Simulation summary

| crystal | symmetry | system | functional | result |
|---|---|---|---|---|
| CsPaSe3 | Pm-3m | element: Cs | PBEsol, harmonic | lowest non-acoustic phonon frequency at Γ using the PBEsol functional (negative values denote imaginary modes) 53 cm-1; ω_max(Γ) (PBEsol, no NAC) 187 cm-1; PBEsol-calculated frequency of the lowest-lying cell-doubling phonon (negative for an unstable mode) 27 cm-1; most negative imaginary-mode wavenumber calculated with the PBEsol functional (0 if none) 0 cm-1; PBEsol highest phonon frequency ω_max 259 cm-1; ⟨ωph⟩ from PBEsol 96 cm-1 |
| KPd2O3 | R-3m | element: K | PBEsol, harmonic | lowest non-acoustic phonon frequency at Γ using the PBEsol functional (negative values denote imaginary modes) 96 cm-1; ω_max(Γ) (PBEsol, no NAC) 549 cm-1; PBEsol-calculated frequency of the lowest-lying cell-doubling phonon (negative for an unstable mode) 33 cm-1; most negative imaginary-mode wavenumber calculated with the PBEsol functional (0 if none) 0 cm-1; PBEsol highest phonon frequency ω_max 590 cm-1; ⟨ωph⟩ from PBEsol 321 cm-1 |
| BiXeBr3 | I4132, cubic | element: Xe | PBEsol, harmonic | lowest non-acoustic phonon frequency at Γ using the PBEsol functional (negative values denote imaginary modes) 10 cm-1; ω_max(Γ) (PBEsol, no NAC) 156 cm-1; PBEsol-calculated frequency of the lowest-lying cell-doubling phonon (negative for an unstable mode) 9 cm-1; most negative imaginary-mode wavenumber calculated with the PBEsol functional (0 if none) 0 cm-1; PBEsol highest phonon frequency ω_max 171 cm-1; ⟨ωph⟩ from PBEsol 73 cm-1 |
| Os2SiB2 | I4/mmm, tetragonal | - | PBEsol, harmonic | lowest non-acoustic phonon frequency at Γ using the PBEsol functional (negative values denote imaginary modes) 151 cm-1; ω_max(Γ) (PBEsol, no NAC) 739 cm-1; PBEsol-calculated frequency of the lowest-lying cell-doubling phonon (negative for an unstable mode) 96 cm-1; most negative imaginary-mode wavenumber calculated with the PBEsol functional (0 if none) 0 cm-1; PBEsol highest phonon frequency ω_max 762 cm-1; ⟨ωph⟩ from PBEsol 371 cm-1 |
| Mg16ZrAl12 | I-43m, cubic | - | PBEsol, harmonic | lowest non-acoustic phonon frequency at Γ using the PBEsol functional (negative values denote imaginary modes) 90 cm-1; ω_max(Γ) (PBEsol, no NAC) 340 cm-1; PBEsol-calculated frequency of the lowest-lying cell-doubling phonon (negative for an unstable mode) 44 cm-1; most negative imaginary-mode wavenumber calculated with the PBEsol functional (0 if none) 0 cm-1; PBEsol highest phonon frequency ω_max 340 cm-1; ⟨ωph⟩ from PBEsol 197 cm-1 |
| BaPd3Pb2 | P6/mmm, hexagonal | - | PBEsol, harmonic | lowest non-acoustic phonon frequency at Γ using the PBEsol functional (negative values denote imaginary modes) -40 cm-1; ω_max(Γ) (PBEsol, no NAC) 159 cm-1; PBEsol-calculated frequency of the lowest-lying cell-doubling phonon (negative for an unstable mode) -34 cm-1; most negative imaginary-mode wavenumber calculated with the PBEsol functional (0 if none) -40 cm-1; PBEsol highest phonon frequency ω_max 178 cm-1 |
| Lu2ThO4F2 | P-3m1, trigonal | element: Th | PBEsol, harmonic | lowest non-acoustic phonon frequency at Γ using the PBEsol functional (negative values denote imaginary modes) 72 cm-1; ω_max(Γ) (PBEsol, no NAC) 563 cm-1; PBEsol-calculated frequency of the lowest-lying cell-doubling phonon (negative for an unstable mode) 41 cm-1; most negative imaginary-mode wavenumber calculated with the PBEsol functional (0 if none) 0 cm-1; PBEsol highest phonon frequency ω_max 601 cm-1; ⟨ωph⟩ from PBEsol 288 cm-1 |
| WC-type vanadium mononitride | - | - | PBEsol, harmonic | lowest non-acoustic phonon frequency at Γ using the PBEsol functional (negative values denote imaginary modes) 577 cm-1; ω_max(Γ) (PBEsol, no NAC) 610 cm-1; PBEsol-calculated frequency of the lowest-lying cell-doubling phonon (negative for an unstable mode) 298 cm-1; most negative imaginary-mode wavenumber calculated with the PBEsol functional (0 if none) 0 cm-1; PBEsol highest phonon frequency ω_max 689 cm-1; ⟨ωph⟩ from PBEsol 483 cm-1 |
| Na2CdH4 | Fddd, orthorhombic | - | PBEsol, harmonic | lowest non-acoustic phonon frequency at Γ using the PBEsol functional (negative values denote imaginary modes) 49 cm-1; ω_max(Γ) (PBEsol, no NAC) 1445 cm-1; PBEsol-calculated frequency of the lowest-lying cell-doubling phonon (negative for an unstable mode) 34 cm-1; most negative imaginary-mode wavenumber calculated with the PBEsol functional (0 if none) 0 cm-1; PBEsol highest phonon frequency ω_max 1445 cm-1; ⟨ωph⟩ from PBEsol 533 cm-1 |
| Mg3BeSe4 | I-42m, tetragonal | - | PBEsol, harmonic | lowest non-acoustic phonon frequency at Γ using the PBEsol functional (negative values denote imaginary modes) 81 cm-1; ω_max(Γ) (PBEsol, no NAC) 463 cm-1; PBEsol-calculated frequency of the lowest-lying cell-doubling phonon (negative for an unstable mode) 53 cm-1; most negative imaginary-mode wavenumber calculated with the PBEsol functional (0 if none) 0 cm-1; PBEsol highest phonon frequency ω_max 483 cm-1; ⟨ωph⟩ from PBEsol 215 cm-1 |
| LiNbN2 | P3m1 | - | PBEsol, harmonic | lowest non-acoustic phonon frequency at Γ using the PBEsol functional (negative values denote imaginary modes) 108 cm-1; ω_max(Γ) (PBEsol, no NAC) 668 cm-1; PBEsol-calculated frequency of the lowest-lying cell-doubling phonon (negative for an unstable mode) -76 cm-1; most negative imaginary-mode wavenumber calculated with the PBEsol functional (0 if none) -76 cm-1; PBEsol highest phonon frequency ω_max 727 cm-1 |
| Hf2Zr3Au3B | P63/mcm, hexagonal | - | PBEsol, harmonic | lowest non-acoustic phonon frequency at Γ using the PBEsol functional (negative values denote imaginary modes) 46 cm-1; ω_max(Γ) (PBEsol, no NAC) 537 cm-1; PBEsol-calculated frequency of the lowest-lying cell-doubling phonon (negative for an unstable mode) 44 cm-1; most negative imaginary-mode wavenumber calculated with the PBEsol functional (0 if none) 0 cm-1; PBEsol highest phonon frequency ω_max 539 cm-1; ⟨ωph⟩ from PBEsol 160 cm-1 |
| rhombohedral perovskite LaNiO3 | - | element: Ni | PBEsol, harmonic | lowest non-acoustic phonon frequency at Γ using the PBEsol functional (negative values denote imaginary modes) 72 cm-1; ω_max(Γ) (PBEsol, no NAC) 602 cm-1; PBEsol-calculated frequency of the lowest-lying cell-doubling phonon (negative for an unstable mode) 63 cm-1; most negative imaginary-mode wavenumber calculated with the PBEsol functional (0 if none) 0 cm-1; PBEsol highest phonon frequency ω_max 602 cm-1; ⟨ωph⟩ from PBEsol 293 cm-1 |
| NaBeAs | P63/mmc, hexagonal | element: Na | PBEsol, harmonic | lowest non-acoustic phonon frequency at Γ using the PBEsol functional (negative values denote imaginary modes) 66 cm-1; ω_max(Γ) (PBEsol, no NAC) 582 cm-1; PBEsol-calculated frequency of the lowest-lying cell-doubling phonon (negative for an unstable mode) 43 cm-1; most negative imaginary-mode wavenumber calculated with the PBEsol functional (0 if none) 0 cm-1; PBEsol highest phonon frequency ω_max 616 cm-1; ⟨ωph⟩ from PBEsol 258 cm-1 |
| NaCaNi4As4 | P4/nmm, tetragonal | element: Ni | PBEsol, harmonic | lowest non-acoustic phonon frequency at Γ using the PBEsol functional (negative values denote imaginary modes) 35 cm-1; ω_max(Γ) (PBEsol, no NAC) 255 cm-1; PBEsol-calculated frequency of the lowest-lying cell-doubling phonon (negative for an unstable mode) 18 cm-1; most negative imaginary-mode wavenumber calculated with the PBEsol functional (0 if none) 0 cm-1; PBEsol highest phonon frequency ω_max 255 cm-1; ⟨ωph⟩ from PBEsol 167 cm-1 |
| CsAlI4 | I-4 | - | PBEsol, harmonic | lowest non-acoustic phonon frequency at Γ using the PBEsol functional (negative values denote imaginary modes) 18 cm-1; ω_max(Γ) (PBEsol, no NAC) 330 cm-1; PBEsol-calculated frequency of the lowest-lying cell-doubling phonon (negative for an unstable mode) 8 cm-1; most negative imaginary-mode wavenumber calculated with the PBEsol functional (0 if none) 0 cm-1; PBEsol highest phonon frequency ω_max 350 cm-1; ⟨ωph⟩ from PBEsol 97 cm-1 |